Simulation summary

In2O2(TeO3) (P21/c) was studied in r²SCAN, where its shear modulus of elasticity equals 42 GPa and its elastic modulus (E) equals 106 GPa.
Within r²SCAN, SrZn(CO3)2 (R-3, #148) is found to have a shear modulus of elasticity of 32 GPa and an elastic modulus (E) of 88 GPa.
Within r2SCAN+rVV10, Na2Pb3Br8 (R-3m, #166) is found to have a shear modulus of elasticity of 4 GPa and an elastic modulus (E) of 11 GPa.
Within r2SCAN+rVV10, NaPd2Se3 (P-3m1, #164) is found to have a shear modulus of elasticity of 15 GPa and an elastic modulus (E) of 39 GPa.
SrPdCd2 (Cmcm) was studied in r²SCAN, where its shear modulus of elasticity equals 20 GPa and its elastic modulus (E) equals 53 GPa.
Within r2SCAN+rVV10, manganese phosphorus triselenide (MnPSe3) (R-3, #148) is found to have a shear modulus of elasticity of 18 GPa and an elastic modulus (E) of 45 GPa.
InSnTe (R-3m) was studied in r2SCAN+rVV10, where its shear modulus of elasticity equals 15 GPa and its elastic modulus (E) equals 38 GPa.
Within r²SCAN, CrB-type tantalum monoboride is found to have a shear modulus of elasticity of 228 GPa and an elastic modulus (E) of 547 GPa.